Calculated properties

[r2SCAN+U] Mn2CrOsO6 in R3: density = 6.82 g/cm³, energy above competing phases = 17 meV/atom
[a study of an altermagnet's splitting in HSE06 (with r2SCAN's k-mesh correction)] LiCuFe2Se4 in Fmm2, orthorhombic: mean altermagnetic splitting in HSE06 = 0.077 eV